Ga<sub>2</sub>CaSb<sub>2</sub> (space group R-3m) was studied in DFT-PBE, where its DOS within ~0.2 eV of E<sub>F</sub> equals 0.071 states/eV per atom.

Within DFT-r2SCAN, RuMo (space group P-6m2) (P = 7.5 GPa) is found to have a DOS within ~0.2 eV of E<sub>F</sub> of 0.827 states/eV per atom and an average Fermi velocity of 5.438 10⁵ m/s.

MnRh (space group Pm-3m) was studied in DFT-PBE (remark: doubtful), where its DOS within ~0.2 eV of E<sub>F</sub> equals 0.841 states/eV per atom and its average Fermi velocity equals 3.438 10⁵ m/s.

Sr<sub>2</sub>SbNbO<sub>6</sub> (space group I4/m) was studied in revTPSS, where its average volume per atom equals 14.5 Å^3/atom.

PtMnAs (space group P4<sub>2</sub>/mmc) (constrained to the MnPtSb lattice) was studied in DFT-r2SCAN, where its average nearest-neighbour interatomic distance equals 2.718 Å and its average As-site bond length (10 nearest neighbors) equals 2.969 Å.

Ga3AlPAs3 (space group Amm2) was studied in DFT-PBE, where its maximum distance from Al to its first-shell neighbors equals 2.458 Å.

Within MACE-MPA-0 (machine-learned potential), MgSrTe<sub>2</sub> (space group P4/mmm) is found to have an enthalpy of formation of -1.19 eV/atom.

Within DFT-PBE, SnTiPbBaO<sub>6</sub> (space group P4<sub>2</sub>/mmc) (ε = -2.4% along [001], all other strain components zero) is found to have an average nearest-neighbour interatomic distance of 2.149 Å, a d<sub>min</sub>(Ti–first shell) of 1.936 Å and a maximum distance from Ti to its first-shell neighbors of 1.987 Å.

Within DFT-PBE, SnSi<sub>5</sub> (space group Imm2) is found to have a mass per unit volume of 3.173 g/cm³, an average nearest-neighbour interatomic distance of 2.401 Å, a cell parameter a of 3.991 Å, a unit-cell edge length b of 11.98 Å, a lattice parameter c of 5.672 Å and an average Sn-site bond length (4 nearest neighbors) of 2.594 Å.

Co<sub>3</sub>RhSi<sub>4</sub> (space group R3) (+2.4% (0001) biaxial strain) was studied in MACE-MPA-0 (machine-learned potential), where its strain energy equals 15.61 meV per atom and its mean in-plane stress (negative in compression) equals 8.755 GPa.

PtPdGe2 (space group Pmc21) was studied in DFT-PBE, where its enthalpy of formation equals -0.46 eV/atom.

Within GFN1-xTB (tight binding), SiSn (space group P6<sub>3</sub>mc) (ε = +2% along [1-100], all other strain components zero) is found to have a strain energy of 3.107 meV per atom and a uniaxial stress (tension positive) of 1.819 GPa.